Computed values

At the r2SCAN level, Th2Zn2In (Cmmm, #65) shows an indium 5s occupation number per atom of 1.2, a DOS-weighted average of E − EF over occupied In 5s states of -5.43 eV, an indium 5p occupation number per atom of 2.2 and a DOS-weighted average of E − EF over occupied In 5p states of -1.79 eV.
According to r2SCAN, Hf3Zr3TiN8 (R-3m, #166) has a nitrogen 2p occupation number per atom of 4.1 and a DOS-weighted average of E − EF over occupied N 2p states of -4.81 eV.
At the r2SCAN level, Nb2Ge (I4/mcm, #140) shows an intraband plasma frequency of 3.30 eV, an RMS Fermi velocity of 3.32 ×10⁵ m/s, a product of resistivity and mean free path of 16.8 ×10⁻¹⁶ Ω m², a minimum plasma frequency of 2.99 eV, a Drude plasma energy (maximum over directions) of 3.84 eV and a product of resistivity and electron mean free path along the most favourable axis of 13.0 ×10⁻¹⁶ Ω m².
According to r2SCAN, La2RhPt7P (Amm2, #38) has a reflectance at 450 nm of 53 %, a reflectance at 550 nm of 58 %, a reflectance at 633 nm of 61 % and a reflectance at 650 nm of 61 %.
At the r2SCAN level, Sr11(CN2)2N6 (P4_2/mnm, #136) shows a second-order elastic constant C11 of 82.8 GPa, a second-order elastic constant C12 of 52.9 GPa, a second-order elastic constant C13 of 38.2 GPa, a second-order elastic constant C33 of 117 GPa, a second-order elastic constant C44 of 19.4 GPa and a second-order elastic constant C66 of 34.9 GPa.
According to r2SCAN, Ni6IrZn (P4/mmm, #123) has a G of 100 GPa, an elastic modulus (E) of 259 GPa, a Poisson coefficient of 0.30, a calculated density of 11.2 g/cm3, a bulk modulus under hydrostatic loading of 213 GPa and an AU of 0.88.
According to r2SCAN, Cs3Ta(O2)4 (I-42m, #121) has an E_f of -1.57 eV atom⁻¹.
According to r2SCAN, Ca2Pt4GeAs3 (P-4m2, #115) has an arsenic 4s occupation number per atom of 1.7, a DOS-weighted average of E − EF over occupied As 4s states of -11.94 eV, an arsenic 4p occupation number per atom of 3.7 and a DOS-weighted average of E − EF over occupied As 4p states of -4.54 eV.
At the r2SCAN level, RbRhNp2S4 (Cmcm, #63) shows a N(EF) including spin-orbit coupling of 0.37 per eV per atom.
According to r2SCAN, Au5SnSb2 (P21/m) has a gold 5d occupation number per atom of 9.7, a DOS-weighted average of E − EF over occupied Au 5d states of -4.75 eV, a tin 5s occupation number per atom of 1.7, a DOS-weighted average of E − EF over occupied Sn 5s states of -7.30 eV, a tin 5p occupation number per atom of 2.7 and a DOS-weighted average of E − EF over occupied Sn 5p states of -3.60 eV.
According to r2SCAN+rVV10, Tl2AgScCl6 (R-3) has a magnitude of the Sc quadrupole coupling constant of 1.87 MHz, a highest Sc NQR frequency of 0.401 MHz, a Vzz at the Cl nucleus of 6.18 ×10²¹ V/m², an EFG asymmetry (Cl) of 0.05, a magnitude of the Cl quadrupole coupling constant of 12.2 MHz and a highest Cl NQR frequency of 6.11 MHz.
At the r2SCAN level, Sc3N2S (P6_3/mmc, #194) shows a magnitude of the S quadrupole coupling constant of 5.92 MHz and a highest S NQR frequency of 2.96 MHz.
According to r2SCAN+rVV10 shifted to the HSE06 gap, ordered ZnTe0.5Se0.5 (P-4m2, #115) has a theoretical absorption threshold measured from the band-gap energy of 0.07 eV, a direct absorption onset at α = 10 μm⁻¹ of 3.48 eV, an α_direct at λ = 589 nm of 1.3 per μm and a theoretical maximum power conversion efficiency of a 0.5 μm thick solar cell from direct absorption of 20.4 %.
At the r2SCAN level, K2Cu2GeS4 (P2/c, #13) shows a bulk modulus of 37 GPa.
According to r2SCAN, Ca2Rh2Zn (C2/c, #15) has a bulk modulus of 75 GPa.
According to r2SCAN, VO2F (P2_12_12_1, #19) has an average atomic basin volume of vanadium from Bader analysis of 7.1 Å³, an average atomic basin volume of oxygen from Bader analysis of 15.1 Å³ and an average atomic basin volume of fluorine from Bader analysis of 16.6 Å³.
According to r2SCAN, Zr3Mn4Ge4 (Immm, #71) has an intraband plasma frequency of 1.73 eV, an RMS Fermi velocity of 1.95 ×10⁵ m/s, a product of resistivity and mean free path of 36.7 ×10⁻¹⁶ Ω m², a minimum plasma frequency of 0.79 eV, a Drude plasma energy (maximum over directions) of 2.17 eV and a product of resistivity and electron mean free path along the most favourable axis of 25.4 ×10⁻¹⁶ Ω m².
According to r2SCAN, Y2NiZnSi2 (Pmm2, #25) has a magnitude of the Zn quadrupole coupling constant of 8.78 MHz and a highest Zn NQR frequency of 2.58 MHz.
At the r2SCAN level, WCrB2 (I41md) shows an E_f of -0.40 eV atom⁻¹.
At the HSE06 level, Ce2ICl5 (Pm) shows a theoretical minimum direct band gap of 4.28 eV.
At the r2SCAN level, BaIrAgGe (P4/nmm, #129) shows a density of states at the Fermi level of 0.42 per eV per atom.
According to r2SCAN+rVV10 shifted to the HSE06 gap, C2H4CdIN5 (P2_1/c, #14) has a n∞ of 1.79, an electronic contribution to the dielectric constant of 3.22, a 589 nm refractive index of 1.83, a birefringence Δn at long wavelengths of 0.112, a birefringence at 589 nm of 0.120 and an Abbe number (νd) of 32.
According to r2SCAN, La8Cu2In (C2/m, #12) has a hyperbolic spectral bandwidth Δ(ħω) of 0.00 eV and an avg. Im ε_inter for λ from 800 to 2500 nm of 54.
According to r2SCAN, Rh5SnP (P4/mmm, #123) has a cell volume per atom of 14.7 A^3/atom.